Computed values

Q: What does HSE06 hybrid DFT give for a complex of a Ta-on-Zr substitution and a Cl-on-O substitution in monoclinic ZrO₂ (P2₁/c, No. 14) (charge +1, spin 1/2, on the O site with 3 Zr at a mean 2.09 Å, about C1 symmetry, nucleus: O with 2 Zr at 2.08 to 2.11 Å and 1 Ta at 2.10 Å, 2.1 Å from the atom with the most spin)?
A: The isotropic hyperfine parameter a for ¹⁷O is 2.25 MHz, the ¹⁷O anisotropic hfi parameter (A∥ − a)/2 is -4.90 MHz, the ¹⁷O quadrupole coupling constant is -2.48 MHz, the nuclear quadrupole coupling asymmetry η is 0.68, the ∫(ρ↑ − ρ↓) dV over the atom's Voronoi cell is 0.050 electrons and the Np↑ − Np↓ in the atom's PAW sphere is 0.011 electrons.

Task: estimate the PBEsol on HSE06 geometries result for a complex of an O-on-N substitution and a C-on-N substitution in w-AlN (charge -1, spin 1/2, about Cs symmetry, nucleus: C with 4 Al at 1.89 to 1.90 Å, part of the defect, 3.57 Å from the atom with the most spin) (remark: this charge is never the stable one; rough, as it's sensitive to the k-mesh).
Answer: isotropic ¹³C hyperfine coupling constant 10.1 MHz and dipolar part of the ¹³C hyperfine interaction, (A∥ − A_iso)/2 0.52 MHz

Task: estimate the r2SCAN meta-GGA result for Ca on Ga's site next to Cd on Ga's site in wurtzite GaN (P63mc) (net spin 1 μB at charge +1 and 0 μB at charge 0) (remark: the spin is unsure; may be a broken-symmetry spin state; one charge would lose its carrier to a band; depends on the cell's size; this method missed its lab check).
Answer: charge-state transition level (+/0) referenced to the VBM -0.15 eV and charge-state transition level (+/0) under the CBM 2.52 eV

Task: estimate the RPBE//r2SCAN+rVV10 result for the reaction Al(HCOO)* + F* + HCOOH(g) → Al(HCOO)2* + HF(g) at a top Al atom (originally bonded to 3 F and 3 O) on surface-fluorinated α-Al₂O₃(0001), 10.2 F nm⁻² (1.37 nm² cell of a rebuilt version of the surface) (remark: not checked against measurements; the surface has many rebuilt forms, and lower ones may exist).
Answer: ligand uptake energy (negative = exothermic) 0.18 eV

Task: estimate the r2SCAN meta-GGA result for Tc on Cd's site in zinc-blende CdTe (F-43m) (net spin 4 μB at charge +1 and 5 μB at charge 0) (remark: the spin is unsure; this method missed its lab check).
Answer: charge-state transition level (+/0) referenced to the VBM 0.18 eV and charge-state transition level (+/0) under the CBM 0.99 eV

Task: estimate the DFT (PBEsol) result for diffusion of H along the (202̄1)[12̄10] symmetric tilt GB in hcp Ru (remark: the same calculation in r2SCAN missed its lab check).
Answer: migration activation energy Em of the H interstitial along [12̄10] 0.10 eV and migration activation energy Em of the H interstitial along [101̄4̄] 0.95 eV

Q: What does PBE0-D3(BJ)/SMD//B3LYP-D4 give for the reaction of aqueous OH⁻ and N(CH₃)₄⁺ with Si(OSiH₃)(SiH₃)₂-H that breaks its Si-H bond (a cluster representing the native oxide on silicon) (3 extra explicit H2O, [preassociated etchant] = 1 M, associative mechanism) (remark: this method missed its lab check; rough, as its top isn't a saddle)?
A: The Gibbs free energy of activation ΔG‡ at 25 °C for the greatest climb from the reactants or any previously reached minimum is 35.8 kJ/mol and the base-10 logarithm of the per-bond Eyring rate in s⁻¹ at 25 °C and a pre-associated etchant concentration of 1 mol L⁻¹ is 6.5.

Q: What does ωB97M-V/SMD//B3LYP-D4 give for the aqueous cleavage of the Si-N bond of Si(OPO(OH)2)(OH)2-NHSiH3 (a cluster model of nitride in phosphoric acid) by OH⁻ with N(CH3)4⁺ (3 extra explicit H2O, [preassociated etchant] = 1 M, associative mechanism) (remark: this method missed its lab check; ωB97M-V's Si-N barriers are far below those from measured etch rates)?
A: The Gibbs free energy of activation ΔG‡ at 25 °C for the greatest climb from the reactants or any previously reached minimum is 60.5 kJ/mol and the base-10 logarithm of the per-bond Eyring rate in s⁻¹ at 25 °C and a pre-associated etchant concentration of 1 mol L⁻¹ is 2.2.

Q: What does HSE06-D3(BJ)//r2SCAN+rVV10 give for the etch step (*C)3Si• + BCl3(g) → (*C)3SiCl + BCl2(g) (the dangling bond taking Cl from BCl3) on (0001) face of 4H-SiC with one hydrogen atom bonded to every surface silicon atom (periodic slab with a lateral area of 0.98 nm²) (remark: on the hexagonally stacked one of this polytype's two terraces)?
A: The slab LUMO energy vs. vacuum after reaction, with any gas-phase product removed is -3.25 eV.

Q: What does r2SCAN-D4/SMD//B3LYP-D4 give for the aqueous cleavage of the Si-N bond of SiF3-NHSi(CH3)3 (a cluster model of SiCN) by water (3 further explicit waters, in pure water, associative path) (remark: this method missed its lab check; the change with temperature is unreliable; rough, as its top isn't a saddle; ωB97M-V's Si-N barriers are far below those from measured etch rates)?
A: The log10(k_Eyring/s⁻¹) per bond at 80 °C in pure water is 7.8 and the log10(k_Eyring/s⁻¹) per bond at 160 °C in pure water is 7.2.

Task: estimate the r2SCAN meta-GGA result for Cl diffusion along the Σ5 (001) twist grain boundary in bcc Mo (remark: this method missed its lab check).
Answer: ΔE_seg (reference: most stable solute site in bulk Mo, negative = segregation favored) -2.17 eV

Q: What does r2SCAN+rVV10 give for H₂O₂ adsorbed on the clean GaAs(110) surface (coverage 0.74 per nm², reacted: split into OH2 (on Ga) and O (on As and Ga), 1 O-O and 1 O-H bonds opened and 1 O-H bond formed) (remark: this method missed its lab check; other products may be lower)?
A: The E_ads for reactive adsorption from the gas phase (negative if exothermic) is -3.70 eV.

Q: What does r2SCAN ΔSCF give for an In atom (with a share of the trapped electrons; neighbours O at 2.14, 2.15 and 2.24 Å; nearest metal Zn at 2.52 Å; 1.83 Å from the defect) at an O vacancy with one H 2.7 Å away (charge -1; as H on metal; the missing O was bonded to 1 In, 1 Ga and 1 Zn; the metals nearest to the vacant site are Zn at 1.8 Å, In at 1.8 Å, In at 2.8 Å, In at 2.9 Å and Ga at 3.1 Å) in amorphous In-Ga-Zn oxide (In:Ga:Zn = 4:2:3) (remark: not checked against measurements; a learned potential made the glass; metals trap two of the electrons, and in HSE06 such forms are almost never as stable as charge +1; without the cell's charged background, about 0.2 eV higher per unit of positive charge)?
A: The In 3d core-level binding energy shift relative to the In average in the defect-free film is -0.52 eV.

Task: estimate the r2SCAN meta-GGA result for a W interstitial defect in argutite (GeO₂) (minimum-energy geometry along the jump path) (remark: a rival form or path lies close; the supercell may bias an open shell's anisotropy; not checked against measurements).
Answer: minimum eigenvalue of the elastic dipole tensor P(q = +3), electron chemical potential at the VBM (positive for a defect that expands the host) 40.3 eV, intermediate principal double-force moment of the defect (elastic dipole, positive = expansive), charge +3, Fermi level at the top of the valence band 49.0 eV and largest principal value of the elastic dipole tensor in charge state +3 with the Fermi level at the VBM (positive for lattice expansion) 56.9 eV

Task: estimate the optB88-vdW on rev-vdW-DF2 geometries result for an ordered monolayer of the phosphonic acid C7H9O3P (R-PO(OH)2 → RPO3H* + ½ H2, R = benzyl) on adsorbate-free Ni(111) surface (Γ = 3.21 molecules nm⁻², 1/cell) (remark: not checked against measurements; uncertain by about 0.2 μB).
Answer: adsorption-induced change in the spin magnetic moment of the ferromagnetic slab 0.2 μB per molecule

Task: estimate the HSE06 ΔSCF result for an added Mg atom (bonded to 5 O at 2.10 to 2.22 Å and 1 H at 2.14 Å; 3.7 Å into the bixbyite In2O3 from the interface) at Mg on In's site with added H (charge 0; 3.8 Å into the bixbyite In2O3 from the interface) in a stack of bixbyite-In₂O₃(001)/a-Al₂O₃ heterostructure (remark: atoms' shifts narrowly missed their lab check; one small model of the interface).
Answer: core-level Mg 2p binding energy (from the valence band maximum of bixbyite In2O3, calibrated to one measured line) 47.16 eV